| Crystal | Symmetry | System | Functional | Result | expt. |
|---|---|---|---|---|---|
| CsVOF3 | Pbam | - | PBE+U | maximum local spin moment 1.080 μB | - |
| GePt | No. 194 | - | GGA-PBEsol | DOS within ~0.2 eV of EF 0.437 states/eV per atom; avg. Fermi velocity vF 7.840 10⁵ m/s; ΔE relative to Pnma 48.77 meV/atom | - |
| Cl2K5PS4 | No. 38 | using the Ag5PS4Cl2 cell parameters | LAK | electron band mass 1.01 m_0 | - |
| t-HfO2 | - | - | GGA-PBE | static dielectric constant ε0 137 | HfO2 (phase not stated): static permittivity = 25 (gate dielectric) |
| zinc-blende InP | F-43m | +1% biaxial strain in the (001) plane | GGA-PBE | elastic strain energy 1.352 meV/atom; ⟨σ∥⟩ (tension positive) 0.822 GPa | - |
| Al3Pt2Ti | No. 164 | - | MACE-MPA-0 (machine-learned potential) | G_Hill 36.94 GPa; E_VRH 101.2 GPa; C11 169.4 GPa; C12 108.8 GPa; C13 91.02 GPa; C33 251.6 GPa | - |
| wurtzite InN | P63mc | -1.2% biaxial strain in the (0001) plane | GGA-PBEsol | elastic strain energy 3.766 meV/atom; ⟨σ∥⟩ (tension positive) -3.120 GPa | - |
| CuI2P2Ru2 | No. 216 | ε_[111] = +1%, uniaxial | GGA-PBE | cell volume per atom 22 A^3/atom | - |
| Fe4NaSb12 skutterudite | - | - | GGA-PBE | cell volume per atom 23 A^3/atom | - |
| Co5Ni3Ge4 | Pmm2 | - | GGA-PBEsol | DOS within ~0.4 eV of EF 0.875 states/eV per atom; spin polarisation near the Fermi level -9.20 %; maximum local spin moment 0.257 μB | - |
| AsBrTa4 | No. 99 | - | MACE-MPA-0 (machine-learned potential) | heat of formation -0.2 eV/atom | - |
| Al2BaO6Ti | No. 121 | - | r²SCAN | hole effective mass mh* harmonically averaged over directions 1.185 m_0 | - |